First-principles data

When trigonal Ba7Cu3H17 in P31c, No. 159 is calculated with r²SCAN, the stiffness matrix element C11 is 49.8 GPa, the stiffness matrix element C12 is 19.0 GPa, the stiffness matrix element C13 is 22.3 GPa, the stiffness matrix element C33 is 70.7 GPa, the stiffness matrix element C44 is 15.8 GPa and the stiffness matrix element C15 is -0.4 GPa.
When monoclinic CaCr2O7 in P21, No. 4 is calculated with r²SCAN shifted to the HSE06 gap, the n(0) is 1.92, the ε_inf is 3.70, the index of refraction at 589 nm is 2.00, the birefringence Δn at long wavelengths is 0.042, the Δn(589 nm) is 0.037 and the Abbe coefficient is 16.